Simulation summary

Q: What does r2SCAN+rVV10 give for ilmenite NiO3Ti in R-3, rhombohedral (remark: not the ground state)?
A: The maximum spin magnetic moment on a single atom is 1.653 μB.
Experiment gives it an ordered moment of 2.25 μB (ilmenite, for Ni).